Computed values

1. Ga-site vacancy close to the SiO₂/GaN(11̄00) interface, in GaN, 3.4 Å from interface 2, bonded to 4 N atoms: HSE06 (remark: one site in one model; shallow levels aren't counted; the defect moves or rebonds away from this site) stable charge with the Fermi level at the VBM of GaN 4 e, stable charge with the Fermi level at the CBM of GaN -3 e
2. C on Ga's site with added H near the interface of Si3N4 on the polar faces of GaN, 5.7 Å inside GaN from interface 1, Si₃N₄/GaN on the (0001) Ga face: HISS (remark: one site in one model; shallow levels aren't counted; the passivant doesn't stay bonded at the defect) stable charge with the Fermi level at the VBM of GaN 2 e, stable charge with the Fermi level at the CBM of GaN 0.00 e
3. Ga-vacancy defect near the interface of a pseudomorphically strained Al₀.₂₅Ga₀.₇₅N epilayer on GaN(0001), 6.2 Å into GaN from interface 1, Ga-face GaN (0001) / Al₀.₂₅Ga₀.₇₅N, 4-fold N coordination: r2SCAN (remark: one site in one model; shallow levels aren't counted; the defect moves or rebonds away from this site) stable charge with the Fermi level at the VBM of GaN 3 e, stable charge with the Fermi level at the CBM of GaN -3 e